DFT results

LaOS (Cmce, orthorhombic) by G0W0 from r2SCAN (with r2SCAN's spin-orbit coupling added) => smallest direct bandgap in single-shot GW (G₀W₀) with spin–orbit effects 3.62 eV, calculated energy difference between the lowest direct and fundamental quasiparticle gaps (G₀W₀ including spin–orbit coupling) 0.56 eV